[MACE-MPA-0 (machine-learned potential)] YLuScAlO6 [R3, rhombohedral]: lowest zone-center optical phonon frequency (negative if imaginary) = 148.1 1/cm
[GGA-PBE] FeTeS [Pmn21, orthorhombic]: lowest zone-center optical phonon frequency (negative if imaginary) = 123.2 1/cm